DFT results

Crystal & Space group & Method & Result \\
\hline
monoclinic LaVO$_{2}$(IO$_{3}$)$_{4}$·H$_{2}$O & #4 & r2SCAN & electrons per atom (filled shells, H 1s) 0.4; band centre from the valence band top (filled shells, H 1s) -6.85 eV; electrons per atom (filled shells, I 5p) 2.2; band centre from the valence band top (filled shells, I 5p) -4.89 eV; electrons per atom (filled shells, O 2p) 4.9; band centre from the valence band top (filled shells, O 2p) -2.15 eV \\
trigonal Ti$_{2}$TaSe$_{6}$ & #162 & r2SCAN+rVV10 & electrons per atom (filled shells, Ti 3d) 2.7; band centre from the Fermi level (filled shells, Ti 3d) -3.01 eV; electrons per atom (filled shells, Ta 5d) 3.7; electrons per atom (filled shells, Se 4p) 4.4; band centre from the Fermi level (filled shells, Se 4p) -3.37 eV \\
tetragonal Y$_{2}$Pt$_{9}$Cu & #123 & r2SCAN & electrons per atom (filled shells, Y 4d) 2.2; band centre from the Fermi level (filled shells, Y 4d) -3.45 eV; electrons per atom (filled shells, Pt 5d) 9.0; band centre from the Fermi level (filled shells, Pt 5d) -3.16 eV; electrons per atom (filled shells, Cu 3d) 9.8; band centre from the Fermi level (filled shells, Cu 3d) -2.02 eV \\
L12 Pt3In & Pm-3m & r2SCAN & electrons per atom (filled shells, Pt 5d) 9.0; band centre from the Fermi level (filled shells, Pt 5d) -3.11 eV; electrons per atom (filled shells, In 5s) 1.1; band centre from the Fermi level (filled shells, In 5s) -6.37 eV; electrons per atom (filled shells, In 5p) 2.0; band centre from the Fermi level (filled shells, In 5p) -4.71 eV \\
tetragonal ordered BeTe$_{0.5}$Se$_{0.5}$ & #122 & r2SCAN & electrons per atom (filled shells, Te 5s) 1.4; band centre from the valence band top (filled shells, Te 5s) -10.97 eV; electrons per atom (filled shells, Te 5p) 4.1; band centre from the valence band top (filled shells, Te 5p) -2.45 eV; electrons per atom (filled shells, Se 4p) 4.3; band centre from the valence band top (filled shells, Se 4p) -3.33 eV \\
Ba2HgSbP & P21/m & r2SCAN+rVV10 & electrons per atom (filled shells, Sb 5p) 4.6; band centre from the valence band top (filled shells, Sb 5p) -1.86 eV; electrons per atom (filled shells, P 3p) 4.8; band centre from the valence band top (filled shells, P 3p) -1.64 eV \\
cubic Ru$_{2}$WGa & #225 & r2SCAN & electrons per atom (filled shells, Ga 4p) 2.3; band centre from the Fermi level (filled shells, Ga 4p) -4.94 eV \\
monoclinic Ba$_{2}$Pd$_{6}$PtSb & #12 & r2SCAN & electrons per atom (filled shells, Ba 5p) 6.0; band centre from the Fermi level (filled shells, Ba 5p) -13.21 eV; electrons per atom (filled shells, Pd 4d) 9.4; band centre from the Fermi level (filled shells, Pd 4d) -2.53 eV; electrons per atom (filled shells, Pt 5d) 9.2; band centre from the Fermi level (filled shells, Pt 5d) -2.33 eV \\